Computed values

## trigonal ordered Hf₀.₅Ti₀.₅S₂ in P3̄m1, +1% isotropic strain within the (0001) plane
PET-OMat-S+D3(BJ) (machine-learned potential) results
lowest Γ-point phonon frequency excluding acoustic modes (imaginary reported as negative): -41.37 cm^-1

## monoclinic ordered Mg₀.₂Cd₀.₆Zn₀.₂Te in Cm
SevenNet-l3i5 (machine-learned potential) results
lowest Γ-point phonon frequency excluding acoustic modes (imaginary reported as negative): 30.12 cm^-1

## orthorhombic lithium carbide (LiC) in Immm, +3% isotropic strain within the (001) plane
PBE+D3(BJ) results
lowest Γ-point phonon frequency excluding acoustic modes (imaginary reported as negative): 304.0 cm^-1

## trigonal Ga₂AlP₂As in P3m1
PET-OMat-S (machine-learned potential) results
lowest Γ-point phonon frequency excluding acoustic modes (imaginary reported as negative): 67.26 cm^-1

## monoclinic ordered NaTa₀.₅Nb₀.₅O₃ in Pm
SevenNet-l3i5 (machine-learned potential) results
lowest Γ-point phonon frequency excluding acoustic modes (imaginary reported as negative): 40.68 cm^-1

## alpha-SnO in P4/nmm, +2% biaxial strain in the (001) plane, other dimensions held
LDA results
lowest Γ-point phonon frequency excluding acoustic modes (imaginary reported as negative): 108.1 cm^-1

## hexagonal Co₂OS in P6̄m2, at 2.5 gigapascals
PET-OMat-S (machine-learned potential) results
lowest Γ-point phonon frequency excluding acoustic modes (imaginary reported as negative): 114.8 cm^-1

## tetragonal ordered Ge₀.₂₅Si₀.₇₅ in P4̄m2
PBEsol results
lowest Γ-point phonon frequency excluding acoustic modes (imaginary reported as negative): 114.2 cm^-1

## monoclinic Mn-Fe-Ni compound MnFe₄Ni₁₁ in Cm
MACE-MPA-0 (machine-learned potential) results
lowest Γ-point phonon frequency excluding acoustic modes (imaginary reported as negative): 76.08 cm^-1

## half-Heusler LiZnN, +0.8% isotropic strain within the (110) plane
CHGNet 0.3.0 (machine-learned potential) results
lowest Γ-point phonon frequency excluding acoustic modes (imaginary reported as negative): 251.9 cm^-1

## Te-I, +1% strain applied along the [11̄00] axis
SevenNet-l3i5+D3(BJ) (machine-learned potential) results
lowest Γ-point phonon frequency excluding acoustic modes (imaginary reported as negative): 55.89 cm^-1

## Hg2SeTe in P3m1, +1% uniaxial strain along [11-20]
PBEsol results
lowest Γ-point phonon frequency excluding acoustic modes (imaginary reported as negative): 17.95 cm^-1

## orthorhombic FeSbAs in Pmn2₁, -0.5% isotropic strain within the (001) plane
PBE results
lowest Γ-point phonon frequency excluding acoustic modes (imaginary reported as negative): 91.88 cm^-1

## InGaSSe in P3m1, +3.6% biaxial strain in the (0001) plane, other dimensions held
PBE+D3(BJ) results
lowest Γ-point phonon frequency excluding acoustic modes (imaginary reported as negative): 17.99 cm^-1

## GeZrO4 in P21/c
MACE-MPA-0 (machine-learned potential) results
lowest Γ-point phonon frequency excluding acoustic modes (imaginary reported as negative): 61.60 cm^-1

## orthorhombic Ir-Pt-Cu-Al compound IrPtCuAl₃ in Pmmm
PET-OMAD-S (machine-learned potential) results
lowest Γ-point phonon frequency excluding acoustic modes (imaginary reported as negative): -63.21 cm^-1

## hexagonal calcium copper phosphide (CaCuP) in P6₃/mmc, +3% strain applied along the [0001] axis
r2SCAN results
lowest Γ-point phonon frequency excluding acoustic modes (imaginary reported as negative): 94.57 cm^-1

## rhombohedral lithium platinum oxide (Li₈PtO₆) in R3̄
PBEsol results
lowest Γ-point phonon frequency excluding acoustic modes (imaginary reported as negative): 190.4 cm^-1
average ε∞: 3.996
n∞ (orientational average): 1.999
refractive index difference ne − no: 0.047

## cubic LuH₂, -0.5% isotropic strain within the (111) plane
PBE results
lowest Γ-point phonon frequency excluding acoustic modes (imaginary reported as negative): 948.9 cm^-1

## C in Fd-3m, +2% biaxial strain in the (001) plane, other dimensions held
PBEsol results
lowest Γ-point phonon frequency excluding acoustic modes (imaginary reported as negative): 1250 cm^-1

## tetragonal ordered SnHf₀.₅Zr₀.₅O₃ in P4/mmm
MACE-MPA-0 (machine-learned potential) results
lowest Γ-point phonon frequency excluding acoustic modes (imaginary reported as negative): -175.1 cm^-1

## InSbSe2Te in R3m
PBE+D3(BJ) results
lowest Γ-point phonon frequency excluding acoustic modes (imaginary reported as negative): 45.83 cm^-1

## trigonal gallium aluminum arsenide (GaAl₂As₃) in P3m1
PBEsol results
lowest Γ-point phonon frequency excluding acoustic modes (imaginary reported as negative): 57.64 cm^-1

## W3MoSe6Te2 in Pm
SevenNet-l3i5+D3(BJ) (machine-learned potential) results
lowest Γ-point phonon frequency excluding acoustic modes (imaginary reported as negative): 13.96 cm^-1